DFT results

When Fe substituting for Ga (site 1 of 3) in Ga7AlAs8 (Fmm2) (1 in 21) is calculated with PBEsol (remark: doubtful: the moment doesn't fit the electron count, so bands are partly filled on this k-mesh), the net spin moment of the cell is 4 μB and the largest spin moment on one atom is 2.976 μB.
When copper replacing germanium (site 2 of 2) in α-Ge3N4 (1 of 12 replaced) is calculated with PBEsol (remark: doubtful: the moment doesn't fit the electron count, so bands are partly filled on this k-mesh), the net spin moment of the cell is 2.5 μB and the largest spin moment on one atom is 0.682 μB.
We ran mBJ on antimony replacing selenium (next to 1 Mg and 3 Zn) in monoclinic ordered Mg0.5Zn0.5Se0.75Te0.25 (No. 8) (1 of 12 replaced) and found that its net spin moment of the cell is 1 μB and its largest spin moment on one atom is 0.267 μB.
When chromium replacing magnesium in cubic Mg2Ge (1 of 32 replaced) is calculated with DD-RSH-CAM, the net spin moment of the cell is 4 μB and the largest spin moment on one atom is 4.034 μB.
We ran PBEsol on a neutral native sodium interstitial in monoclinic Na2UTe2O10 (No. 12) (calculated in a cell of 30 atoms) (remark: doubtful) and found that its net spin moment of the cell is 0.297 μB and its largest spin moment on one atom is 0.099 μB.
We ran DD-RSH-CAM on a neutral gold monovacancy in monoclinic CsAuCdSe2 (cesium gold cadmium selenide) (No. 12) (calculated in a cell of 30 atoms) (remark: doubtful) and found that its net spin moment of the cell is 1 μB.
When a neutral molybdenum-on-selenium antisite defect (site 3 of 5) in trigonal ordered MoS0.5Se1.25Te0.25 (No. 156) (calculated in a cell of 36 atoms) is calculated with rev-vdW-DF2 (remark: doubtful: the moment doesn't fit the electron count, so bands are partly filled on this k-mesh), the net spin moment of the cell is 1.546 μB and the largest spin moment on one atom is 0.746 μB.
When Hf substituting for Bi in BiAlF6 (R-3) (1 in 4) is calculated with PBEsol, the net spin moment of the cell is 1 μB and the largest spin moment on one atom is 0.072 μB.
We ran r²SCAN+SOC on cadmium replacing sodium in tetragonal KNaSmTaO5 (No. 129) (1 of 4 replaced) and found that its net spin moment of the cell is 20.91 μB, its largest spin moment on one atom is 5.003 μB and its largest orbital moment on one atom, in size is 0.568 μB.
We ran r²SCAN+D3(BJ) on V substituting for Nb in BaNbO3 (P63/mmc) (1 in 8) (remark: doubtful: the moment doesn't fit the electron count, so bands are partly filled on this k-mesh) and found that its net spin moment of the cell is 2.327 μB and its largest spin moment on one atom is 1.969 μB.
We ran r²SCAN+D4 on Ag substituting for Mg in K2MgC2O6 (R-3m) (1 in 4) (remark: doubtful: the moment doesn't fit the electron count, so bands are partly filled on this k-mesh) and found that its net spin moment of the cell is 0.778 μB and its largest spin moment on one atom is 0.369 μB.
We ran r2SCAN on tantalum replacing tungsten in cubic Ba2ZnWO6 (barium zinc tungsten oxide) (No. 225) (1 of 4 replaced) (remark: doubtful) and found that its net spin moment of the cell is 1 μB.
We ran PBEsol on the neutral carbon interstitial in hexagonal CeIrAlH2 (cerium iridium aluminum hydride) (No. 194) (calculated in a cell of 30 atoms) (remark: doubtful) and found that its net spin moment of the cell is 1.888 μB.
When bismuth replacing tellurium (site 1 of 3) in monoclinic Cd7S3SeTe3 (No. 8) (1 of 9 replaced) is calculated with PBEsol (remark: doubtful), the net spin moment of the cell is 0.117 μB and the largest spin moment on one atom is 0.029 μB.
We ran PBEsol on a neutral Zn vacancy in Cd3ZnS4 (Cc) (32-atom cell) (remark: doubtful) and found that its net spin moment of the cell is 0.154 μB and its largest spin moment on one atom is 0.032 μB.
When tantalum replacing tungsten (next to 6 Te) in trigonal ordered WS0.5Te1.5 (No. 164) (1 of 12 replaced) is calculated with PBEsol (remark: doubtful), the net spin moment of the cell is 0.000 μB and the largest spin moment on one atom is 0.000 μB.
We ran r2SCAN on Ge substituting for N (5-fold site) in Rb2N3I (P4/mbm) (1 in 12) and found that its net spin moment of the cell is 1 μB and its largest spin moment on one atom is 0.139 μB.
When Hf substituting for V in Ba3V2O8 (R-3m) (1 in 4) is calculated with SCAN+rVV10, the net spin moment of the cell is 1 μB and the largest spin moment on one atom is 0.358 μB.
We ran PBEsol on arsenic replacing sulfur (next to 1 In, 2 Mg and 1 Sc) in orthorhombic MgScInS4 (magnesium scandium indium sulfide) (No. 74) (1 of 16 replaced) (remark: doubtful) and found that its net spin moment of the cell is 0.331 μB and its largest spin moment on one atom is 0.128 μB.
When a neutral phosphorus monovacancy in orthorhombic ordered GaP0.25As0.75 (No. 38) (calculated in a cell of 32 atoms) is calculated with LDA (remark: doubtful), the net spin moment of the cell is 0.395 μB and the largest spin moment on one atom is 0.035 μB.
When a neutral Li interstitial in MgVO2 (C2/m) (32-atom cell) is calculated with r2SCAN (remark: doubtful), the net spin moment of the cell is 0.369 μB and the largest spin moment on one atom is 2.221 μB.
When oxygen replacing nitrogen (site 2 of 8) in triclinic ordered Mg0.75Zn0.25SiN2 (No. 1) (O doping level: 6.25%) is calculated with PBEsol, the net spin moment of the cell is 0.924 μB and the largest spin moment on one atom is 0.187 μB.
We ran PBEsol+SOC on hafnium replacing vanadium in m-LaVO4 (1 of 4 replaced) and found that its net spin moment of the cell is 0.997 μB, its largest spin moment on one atom is 0.497 μB and its largest orbital moment on one atom, in size is 0.002 μB.
We ran PBEsol on Ta substituting for Cu in delafossite CuAlO2 (R-3m) (6.25% Ta) and found that its net spin moment of the cell is 2 μB and its largest spin moment on one atom is 0.514 μB.